HSE06 run on Li3AlGa2O6 in C2/m finished: calculated band gap E_g = 6.5 eV
PBEsol run on Cd3HgSn4Se4 in P3m1 finished: calculated band gap E_g = 0.0 eV